Cu2Ga in R3m | DFT-r2SCAN | B_0: 138 GPa
ZrNb7In20 in Pmm2 | DFT-r2SCAN | B_0: 97 GPa
TaNb2O6 in P21/c | DFT-r2SCAN | B_0: 237 GPa
Li2TiN2 in I41/acd | DFT-r2SCAN | B_0: 90 GPa
Rb2FeO4 (rubidium ferrate) in Pnma | r²SCAN+U | B_0: 29 GPa
Ti7WN8 in Fm-3m | DFT-r2SCAN | B_0: 309 GPa
K2CuNiO4 in Pmn21 | r²SCAN+U | B_0: 41 GPa
Zn2InAsTe2 in Imm2 | r²SCAN+rVV10 | B_0: 54 GPa
MgAl3B3O10 in P-1 | DFT-r2SCAN | B_0: 230 GPa
Ca3MgTe4O16 in P2 | DFT-r2SCAN | B_0: 97 GPa
NaBaZrSbO6 in P42/mmc | DFT-r2SCAN | B_0: 169 GPa
Zr3InC2Sb in R3m | DFT-r2SCAN | B_0: 125 GPa
Ta48CrSi15 in P1 | DFT-r2SCAN | B_0: 213 GPa
Y10Pt5Bi in P4/nbm | DFT-r2SCAN | B_0: 71 GPa
TiTa2CO2 in Amm2 | DFT-r2SCAN | B_0: 267 GPa
Ce(CO3)(OH)2 in P21 | r²SCAN+rVV10 | B_0: 71 GPa
MgAlSbTe in Pca21 | r²SCAN+rVV10 | B_0: 46 GPa
Rb8Hg2Al5VTe16 in P-42m | r²SCAN+rVV10 | B_0: 22 GPa
TaSbO4F2 in C2/m | DFT-r2SCAN | B_0: 47 GPa
MgNb2O4 in Cc | DFT-r2SCAN | B_0: 171 GPa
GaRh3Se6 in I41/amd | DFT-r2SCAN | B_0: 74 GPa
Mg6Zn5In2Sb2O18F2 in I-4 | DFT-r2SCAN | B_0: 140 GPa
Rb2HgCd2Te4 in Ibam | r²SCAN+rVV10 | B_0: 20 GPa
Li5Zn2N3 in R3m | DFT-r2SCAN | B_0: 88 GPa